First-principles data

compound	space group	method	result
Sc2RuPt	P4/mmm, No. 123	r²SCAN	ρλ along the worst axis 22.3 ×10⁻¹⁶ Ω m²
MnNi2CuN	P4/mmm, No. 123	r²SCAN	ρλ along the worst axis 31.6 ×10⁻¹⁶ Ω m²
Li4Nd3Ge4	Immm, No. 71	r²SCAN	ρλ along the worst axis 55.7 ×10⁻¹⁶ Ω m²
C14 Laves phase TiFe2	-	r²SCAN	ρλ along the worst axis 21.5 ×10⁻¹⁶ Ω m²; transport spin polarization Pt 28 %
Sr2Ga3Si	Fmmm, No. 69	r²SCAN	ρλ along the worst axis 54.0 ×10⁻¹⁶ Ω m²
ScRhB4	Cmmm	r²SCAN	ρλ along the worst axis 22.7 ×10⁻¹⁶ Ω m²
VNi	Pmma	r²SCAN	ρλ along the worst axis 14.1 ×10⁻¹⁶ Ω m²
Ti6NSe2	C2/m, No. 12	r²SCAN	ρλ along the worst axis 28.2 ×10⁻¹⁶ Ω m²
La3ScSb4	P2/c, No. 13	r2SCAN+rVV10	ρλ along the worst axis 139 ×10⁻¹⁶ Ω m²
MgAlSi	Pnma, No. 62	r²SCAN	ρλ along the worst axis 37.9 ×10⁻¹⁶ Ω m²
Ti3MnIr2	P4/mmm, No. 123	r²SCAN	ρλ along the worst axis 26.7 ×10⁻¹⁶ Ω m²
MnCo3Ga2	P-3m1, No. 164	r²SCAN	ρλ along the worst axis 421 ×10⁻¹⁶ Ω m²